formula, symmetry, method, remark, result
tetragonal SrMgSF2, P4mm, r²SCAN, signs depend on the cell's orientation, ionic part of the EO coefficient r13 1.10 pm/V; ionic part of the EO coefficient r51 0.62 pm/V; ionic part of the EO coefficient r33 0.18 pm/V
monoclinic Be2Ge2As3P, C2, r²SCAN, signs depend on the cell's orientation, d16 coefficient for second-harmonic generation -40.5 pm/V; d14 coefficient for second-harmonic generation 30.5 pm/V; d23 coefficient for second-harmonic generation 28.1 pm/V; d22 coefficient for second-harmonic generation -6.82 pm/V